DFT results

Task: estimate the r2SCAN meta-GGA result for KNiRhCl6 (space group P-31c) (remark: doubtful).
Answer: hole mass (harmonic mean over directions) 4.656 m_e

Q: What does GLLB-SC give for ZnNa$_2$Br$_4$ (space group Cmmm) (+2% (001) biaxial strain, out-of-plane dimension fixed) (remark: doubtful)?
A: The hole mass (harmonic mean over directions) is 1.434 m_e.